DFT results

Q: What does r2SCAN ΔSCF on r2SCAN+rVV10 geometries give for a surface O atom (bonded to Si, and to Sb of the adsorbate; 0.3 Å below the adsorbate-free surface's top heavy atom) beside the adsorbed product of the step O-Sb(OEt)2* + H2O → O-Sb(OH)(OEt)* + EtOH (earlier: Sb(OEt)3 binds at O-H and loses OEt as EtOH) on α-cristobalite SiO2(101) with 4.9 single silanols per nm² (coverage 0.61 per nm²) (remark: its lab check passed, but had no case like this; the product may have lower forms)?
A: The initial-state contribution to the O 1s core-level shift relative to the substrate peak is -0.11 eV.